Simulation summary

With DFT (PBEsol), we obtain for a sheet of Hf2ZrS2Se4 (+2.25% uniaxial strain in its plane, at right angles to a shortest lattice vector, other dimensions held) an E_vac − E_VBM of 5.69 eV.